compound, case, method, total spin population on the N atoms [electrons], total spin population on the Si atoms [electrons], total spin population on the Zr atoms [electrons]
β-Si3N4, "Zr_Si, q = -1, S = 1/2, approximate Cs symmetry", PBEsol on HSE06 geometries, 0.29, 0.28, 0.43